Calculated properties

r²SCAN shifted to the HSE06 gap gives GdYCu2O2S2 [P4mm] a refractive index at 589 nm (across c) of 2.69 and a refractive index at 589 nm (along c) of 2.55.
r²SCAN+rVV10 shifted to the HSE06 gap gives Cs2RuBr5Cl [I4mm] a calculated onset above band gap of 0.95 eV, an onset of direct absorption at 10 per μm of 2.78 eV, a direct absorption at 589 nm of 0.0050 per μm and an efficiency of an ideal solar cell 0.5 μm thick by direct absorption of 7.8 %.